Computed values

clean Si(100)-p(2×2) with buckled dimers, Cl atom (bonded to Ta; Cl-Ta 2.30 Å) of intact adsorbed TaCl5, at a coverage of 0.85/nm²
functional: r²SCAN on r²SCAN+rVV10 geometries
remark: partly dissociated, with a bond stretched by over 18%; at best metastable, as a reacted form is lower; less sure, as electrons probably drifted into a level that the hole pulls down; a charge-transfer final state, so the main line may lie higher
Bader atomic charge q(Cl) in the core-hole final state, hole charge counted: 0.09 e
adsorbate Bader electron gain in the core-hole state (overstates charge transfer): 0.57

(-111)-oriented monoclinic HfO2 after surface hydroxylation (2.3 × 10¹⁴ terminal and 2.3 × 10¹⁴ bridging OH groups/cm²), Cl atom (bonded to Hf of the surface; accepting an H bond from O) of reacted Si(nPr)Cl3 (split into C3H7Cl2Si (on Hf and O) and Cl (on Hf)), at a coverage of 0.76/nm²
functional: r²SCAN on r²SCAN+rVV10 geometries
remark: other products may be lower
ground-state partial charge on Cl from Bader analysis: -0.69 e
Bader atomic charge q(Cl) in the core-hole final state, hole charge counted: 0.04 e
adsorbate Bader electron gain in the core-hole state (overstates charge transfer): 0.22

clean Mo(110), Cl atom (bonded to 3 Mo of the surface; one of 3 alike) of reacted PCl3 (split into P (on Mo) and 3 × Cl (on Mo)), at a coverage of 0.89/nm²
functional: r²SCAN on r²SCAN+rVV10 geometries
remark: other products may be lower
ground-state partial charge on Cl from Bader analysis: -0.62 e
Bader atomic charge q(Cl) in the core-hole final state, hole charge counted: -0.10 e
adsorbate Bader electron gain in the core-hole state (overstates charge transfer): 0.56
full span of initial-state Cl 2p3/2 XPS shifts within the set of like atoms (highest − lowest): 0.06 eV

hydroxylated α-Al2O3(0001) surface with 15.3 bridging OH groups per nm², Cl atom (bonded to Sn; accepting an H bond from O; one of 4 alike) of intact adsorbed SnCl4, at a coverage of 0.73/nm²
functional: r²SCAN on r²SCAN+rVV10 geometries
remark: a bond of the surface opens
ground-state partial charge on Cl from Bader analysis: -0.56 e
Bader atomic charge q(Cl) in the core-hole final state, hole charge counted: 0.09 e
adsorbate Bader electron gain in the core-hole state (overstates charge transfer): 0.18
full span of initial-state Cl 2p3/2 XPS shifts within the set of like atoms (highest − lowest): 0.15 eV

silanol-terminated α-quartz SiO2(0001) slab (geminal SiOH: 9.7 nm⁻²), Cl atom (bonded to B; one of 3 alike) of intact adsorbed BCl3, at a coverage of 0.70/nm²
functional: r²SCAN on r²SCAN+rVV10 geometries
ground-state partial charge on Cl from Bader analysis: -0.71 e
Bader atomic charge q(Cl) in the core-hole final state, hole charge counted: 0.04 e
adsorbate Bader electron gain in the core-hole state (overstates charge transfer): 0.09
full span of initial-state Cl 2p3/2 XPS shifts within the set of like atoms (highest − lowest): 0.31 eV

clean RuAl(110), Cl atom (bonded to Si, and to Ru of the surface; one of 2 alike) of intact adsorbed SiMeCl3, at a coverage of 1.00/nm²
functional: r²SCAN on r²SCAN+rVV10 geometries
remark: at best metastable, as a reacted form is lower
ground-state partial charge on Cl from Bader analysis: -0.74 e
Bader atomic charge q(Cl) in the core-hole final state, hole charge counted: -0.15 e
adsorbate Bader electron gain in the core-hole state (overstates charge transfer): 0.46